With PBEsol, we obtain for TiVPt6 intermetallic [P4/mmm, no. 123] an average DOS within approximately ±0.4 eV of the Fermi level of 0.853 states/eV per atom, a degree of spin polarisation around E_F of 55.21 % and a largest atomic spin magnetic moment of 1.385 μB.

With MS-PBEl, we obtain for a neutral yttrium vacancy (next to 2 As, 1 Ga and 3 Se) in Y6GaAs2Se3 [C2/m, no. 12] (supercell of 36 atoms) an average DOS within approximately ±0.4 eV of the Fermi level of 0.284 states/eV per atom.

Calculations on neutral rhenium on the tungsten site in tungsten rhenium oxide W2ReO9 [Cmmm, no. 65] (supercell of 24 atoms) with r2SCAN yield an average DOS within approximately ±0.4 eV of the Fermi level of 0.248 states/eV per atom.

Calculations on IrCoCu2Al6 [P3m1] with HSE06 yield an average DOS within approximately ±0.4 eV of the Fermi level of 0.203 states/eV per atom, a G_Hill of 84.29 GPa, an aggregate Young's modulus Y (VRH) of 209.3 GPa, a C11 of 243.8 GPa, a C12 of 93.66 GPa and a C13 of 58.47 GPa.